Calculated properties

orthorhombic Pd2Y7Te2 (Imm2); r2SCAN; DOS(EF) (with SOC) 0.73 per eV per atom
tetragonal Zn3Au2Nb (P4/mmm); r2SCAN; DOS(EF) (with SOC) 0.42 per eV per atom
hexagonal In6Au3Ba2 (P-62m); r2SCAN; DOS(EF) (with SOC) 0.45 per eV per atom
monoclinic HfU2Tl2Te6 (C2/m); r2SCAN+rVV10; DOS(EF) (with SOC) 0.12 per eV per atom
tetragonal Pd4CaSr2Sb3 (P-4m2); r2SCAN; DOS(EF) (with SOC) 0.46 per eV per atom
orthorhombic SnCuBi2Se5 (Cmc21); r2SCAN+rVV10; DOS(EF) (with SOC) 0.29 per eV per atom
orthorhombic Zn2PtLa (Cmcm); r2SCAN; DOS(EF) (with SOC) 0.42 per eV per atom; E_coh (SOC) 3.74 eV atom⁻¹
monoclinic AuAgPd (C2); r2SCAN; DOS(EF) (with SOC) 0.31 per eV per atom
Tl2Ca2RuO6 (C2/m); r2SCAN; DOS(EF) (with SOC) 0.15 per eV per atom
rhombohedral AuY8Ge3Te4 (R-3m); r2SCAN+rVV10; DOS(EF) (with SOC) 0.54 per eV per atom
La2MgCoTe (P4/mmm); r2SCAN+rVV10; DOS(EF) (with SOC) 0.45 per eV per atom
Mg4In3Sn2 (P-1); r2SCAN; DOS(EF) (with SOC) 0.39 per eV per atom
orthorhombic SnAu3Mg2Sr3 (Amm2); r2SCAN; DOS(EF) (with SOC) 0.58 per eV per atom
hexagonal Pb4Pu5 (P63/mcm); r2SCAN; DOS(EF) (with SOC) 1.22 per eV per atom
Y2Ir2Ag (Immm); r2SCAN; DOS(EF) (with SOC) 0.50 per eV per atom
rhombohedral IrFe8Nb3 (R3m); r2SCAN; DOS(EF) (with SOC) 0.96 per eV per atom; E_coh (SOC) 5.27 eV atom⁻¹
rhombohedral In3Pt2Li3 (R3m); r2SCAN; DOS(EF) (with SOC) 0.30 per eV per atom
Y4SbP2 (Cmcm); r2SCAN+rVV10; DOS(EF) (with SOC) 0.59 per eV per atom
tetragonal Zn3Ag2Hf (P4/mmm); r2SCAN; DOS(EF) (with SOC) 0.37 per eV per atom
tetragonal GaIrSr (P4/nmm); r2SCAN; DOS(EF) (with SOC) 0.26 per eV per atom
tetragonal Ag4HfSc5 (P4/mmm); r2SCAN; DOS(EF) (with SOC) 0.77 per eV per atom
monoclinic AlGaHf2 (P21/m); r2SCAN; DOS(EF) (with SOC) 0.52 per eV per atom
tetragonal AlOs2Sc3 (P4/mmm); r2SCAN; DOS(EF) (with SOC) 0.50 per eV per atom; E_coh (SOC) 5.70 eV atom⁻¹
ScCu9Sn2 (R-3m); r2SCAN; DOS(EF) (with SOC) 0.49 per eV per atom
La2IrIn8 (P4/mmm); r2SCAN; DOS(EF) (with SOC) 0.39 per eV per atom
monoclinic BiIrMg4 (C2/c); r2SCAN; DOS(EF) (with SOC) 0.42 per eV per atom
Pd2AgBi2 (Immm); r2SCAN; DOS(EF) (with SOC) 0.40 per eV per atom
monoclinic Ac4AsSe2S (P2/m); r2SCAN+rVV10; DOS(EF) (with SOC) 0.40 per eV per atom
tetragonal InPt9Fe2 (P4/mmm); r2SCAN; DOS(EF) (with SOC) 0.68 per eV per atom
cubic OsReTi2 (Fm-3m); r2SCAN; DOS(EF) (with SOC) 0.65 per eV per atom
WMo11 (Immm); r2SCAN; DOS(EF) (with SOC) 0.52 per eV per atom
triclinic Bi4CoFe3O24As4 (P-1); r2SCAN+U; DOS(EF) (with SOC) 0.13 per eV per atom